interstitial H near the interface of Al2O3 on cation-terminated In0.5Ga0.5As(001), 4.4 Å into the amorphous Al2O3 from interface 1, the upper cation-terminated (001) face of In0.5Ga0.5As against Al2O3, bonded to 1 O at charge +1, bonded to 1 Al at charge -1
functional: r2SCAN
remark: one site in one model; one charge is only metastable; the same calculation in HSE06 missed its lab check
transition level above valence band of In0.5Ga0.5As (0/-1): -0.96 eV